Within rev-vdW-DF2 on r2SCAN+rVV10 geometries, one CO2 molecule in amorphous SiO2 (at one cell's bottleneck, in a ring of 9 Si and 9 O atoms, centred 2.4 Å from the nearest atom of the undisturbed glass, closest contact C to O 2.53 Å) (remark: not checked against measurements; a learned potential made the glass) is found to have a percolation barrier for permeation through the glass, measured from the free gas of 0.05 eV and a diffusion barrier (highest point on the lowest-barrier path through the glass, relative to the lowest-energy site) of 0.46 eV.

Within r2SCAN on r2SCAN+rVV10 geometries, one CO2 molecule in Si$_{27}$C$_{18}$O$_{45}$H$_{54}$ model of porous organosilicate glass (SiCOH) with two methyls for every three silicon atoms (remark: not checked against measurements; the glass is a bond-switching model; in some cells the gas only turns or shifts at the saddle, or the top is approximate, as no saddle converged, or a lower path may be missing, or one of the path's saddles is unconfirmed, so the barrier may be too low) is found to have an activation energy for permeation, from the gas phase to the top of the easiest path through the glass (median of 5 cells) of -0.04 eV and a diffusion energy barrier ΔE$_{diff}$ (top of the easiest pathway through the glass, with the lowest-energy site as zero), median value for 5 cells of 0.14 eV.

One NH3 molecule in amorphous SiCN:H dielectric whose H atomic fraction is 39% (represented by Si$_{36}$N$_{22}$C$_{28}$H$_{54}$) (bottleneck of one cell, d(center–nearest atom) = 1.84 Å in the unperturbed host, guest–host d$_{min}$ = 1.97 Å for H···H) was studied in rev-vdW-DF2 on r2SCAN+rVV10 geometries (remark: not checked against measurements; the glass is a bond-switching model), where its percolation barrier for permeation through the glass, measured from the free gas equals 0.03 eV and its diffusion barrier (highest point on the lowest-barrier path through the glass, relative to the lowest-energy site) equals 0.48 eV.

One triplet O2 molecule in hydrogenated amorphous silicon-carbon alloy (a-SiC:H) with 42 at.% H (model composition Si$_{40}$C$_{44}$H$_{60}$) (in a ring of 9 Si and 9 C atoms at the bottleneck of a single cell, with a closest contact of 1.87 Å (O–H), centered 1.66 Å from the nearest atom in the unperturbed amorphous structure) was studied in rev-vdW-DF2 on r2SCAN+rVV10 geometries (remark: not checked against measurements; the glass is a bond-switching model; the search can miss sites where the gas takes an electron or reacts), where its percolation barrier for permeation through the glass, measured from the free gas equals 1.48 eV and its diffusion barrier (highest point on the lowest-barrier path through the glass, relative to the lowest-energy site) equals 1.60 eV.

Within PBE0-D3(BJ) on r2SCAN+rVV10 geometries, one HCl molecule in SiO$_{2}$ glass with six Si atoms per OH group (represented by Si$_{36}$O$_{75}$H$_{6}$) (one amorphous cell, at the diffusion path's bottleneck, nearest atom 2.42 Å from its center in the gas-free matrix, minimum penetrant–matrix distance H–O 2.29 Å) (remark: not checked against measurements; the glass is a bond-switching model; a lower path may be missing) is found to have a percolation barrier for permeation through the glass, measured from the free gas of 0.34 eV and a diffusion barrier (highest point on the lowest-barrier path through the glass, relative to the lowest-energy site) of 0.89 eV.

Within PBE0-D3(BJ) on r2SCAN+rVV10 geometries, one HF molecule in hydrogenated amorphous carbon (a-C:H) with 36% H (modelled as C96H54) (at one cell's bottleneck, in a ring of 27 C atoms, centred 1.53 Å from the nearest atom of the undisturbed glass, closest contact H to H 1.69 Å) (remark: not checked against measurements; the glass is a bond-switching model) is found to have a percolation barrier for permeation through the glass, measured from the free gas of 0.76 eV and a diffusion barrier (highest point on the lowest-barrier path through the glass, relative to the lowest-energy site) of 1.11 eV.

One HCl molecule in Si$_{4}$O$_{5}$N$_{2}$ with an amorphous structure (passing through a ring of 7 Si, 3 N and 4 O at one periodic cell's bottleneck, centred 2.14 Å from the nearest atom of the undisturbed structure, closest contact 1.55 Å between H of the gas and O of the glass) was studied in r2SCAN+rVV10 (remark: not checked against measurements; a learned potential made the glass; for the intact gas, which may also react with the glass; a lower path may be missing; the top is approximate, as no saddle converged), where its percolation barrier for permeation through the glass, measured from the free gas equals 2.73 eV, its diffusion barrier (highest point on the lowest-barrier path through the glass, relative to the lowest-energy site) equals 2.94 eV and its zero-point energy correction to the permeation barrier equals 0.08 eV.

Within r2SCAN on r2SCAN+rVV10 geometries, one H2O molecule in Si$_{2}$N$_{2}$O with an amorphous structure (passing through a ring of 7 Si, 5 N and 2 O at one periodic cell's bottleneck, centred 1.89 Å from the nearest atom of the undisturbed structure, closest contact 1.29 Å between H of the gas and O of the glass) (remark: not checked against measurements; a learned potential made the glass; for the intact gas, which may also react with the glass) is found to have a percolation barrier for permeation through the glass, measured from the free gas of 3.03 eV and a diffusion barrier (highest point on the lowest-barrier path through the glass, relative to the lowest-energy site) of 3.53 eV.